Calculated properties

## Sc2HfIn (P4/mmm)
HSE12s results
bulk modulus: 78 GPa

## Pt2AgIn4 (R-3m), on the lattice of Ni2AgIn4
MACE-MPA-0 (machine-learned potential) results
bulk modulus: 117 GPa

## tetragonal CoNi2Zn (P4/mmm, tetragonal)
PET-OMat-S (machine-learned potential) results
bulk modulus: 173 GPa

## Mg2SSe (P3m1)
DFT-PBEsol results
bulk modulus: 53 GPa

## orthorhombic Sc3Ga2Al3P8 (Cmm2, orthorhombic)
PET-OMAD-S (machine-learned potential) results
bulk modulus: 75 GPa

## CrCoPd6 (P4/mmm)
PET-OMat-S (machine-learned potential) results
remark: not the ground state
bulk modulus: 112 GPa

## monoclinic Li2SiSe3 (Cc, monoclinic)
PET-OMat-S+D3(BJ) (machine-learned potential) results
bulk modulus: 34 GPa

## hexagonal VPdS2 (P-6m2, hexagonal)
MACE-MPA-0 (machine-learned potential) results
bulk modulus: 92 GPa

## orthorhombic Sc6Ni2Ru3 (Immm, orthorhombic)
SevenNet-l3i5 (machine-learned potential) results
bulk modulus: 96 GPa

## tetragonal Re2IrNi3Ga2 (P-4m2, tetragonal)
SevenNet-l3i5 (machine-learned potential) results
remark: doubtful: it relaxed to a cell whose proportions differ from the given one's by over 8%
bulk modulus: 239 GPa

## cubic NbRh2 (Fd-3m, cubic), keeping the NbCo2 lattice
DFT-PBEsol results
bulk modulus: 640 GPa

## Rh7Al (Fm-3m)
GFN1-xTB (tight binding) results
bulk modulus: 184 GPa

## monoclinic Ti3C2O (C2/m, monoclinic)
DFT-PBEsol results
bulk modulus: 253 GPa

## tetragonal BaTa4C6 (P4/mmm, tetragonal)
DFT-PBEsol results
bulk modulus: 175 GPa

## Cs3KAg2As2 (Pm)
DFT-PBEsol results
bulk modulus: 19 GPa

## TaW5Mo4 (P4/mmm)
PET-OMAD-S (machine-learned potential) results
bulk modulus: 270 GPa